Simulation summary

DFT (r2SCAN) run on CsCl-type indium monotelluride finished: length of lattice vector a = 3.860 Å, ρ = 6.999 g/cm3, average nearest-neighbor distance = 3.343 Å; vs measured: InTe (I4/mcm): density 6.29 g/cm³ (298 K)